Computed values

HSE06+D3 predicts that carbon diselenide (P42/mnm) (under 4 GPa) has a lattice constant a of 5.013 Å, a lattice constant c of 5.621 Å, a density of 3.996 g/cm³, a mean distance to the nearest neighbour of 1.678 Å, a shortest distance from C to its first shell of neighbours of 1.678 Å and a longest distance from C to its first shell of neighbours of 1.678 Å.
rVV10 predicts that MoTa2Se4Te2 (P3m1) has a volume of 25 Å³/atom.
PET-OMAD-S+D3(BJ) (machine-learned potential) gives C6H16Al2Cl4N2 (P-1) a volume of 11 Å³/atom.
HSE06+D3 gives alpha-CF4 (C2/c) (+1% biaxial strain in the (001) plane) a computed band gap of 11.8 eV.
PBEsol predicts that AlMnB (C2/m) (+1.2% (001) biaxial strain) has a volume of 10 Å³/atom.
OFR2 predicts that Zn3WN4 (I-42m) has a volume of 12 Å³/atom.
HSE06 predicts that GaFeInF6 (C2) (parallel spins) has a largest spin moment on one atom of 3.493 μB.
Experiment gives La2Si2O7 (phase not stated) at ambient pressure a refractive index of 1.762 (at 589 nm, greatest principal value). LC-ωPBE gives lanthanum disilicate (C2/m) (under 10 GPa) an onset of strong absorption (10 per μm) of 12.71 eV, a reflectance at 589 nm of 5.088 %, a refractive index at 589 nm of 1.583, an extinction coefficient at 589 nm of 0.000, a refractive index at 193 nm of 1.641 and an extinction coefficient at 193 nm of 0.000.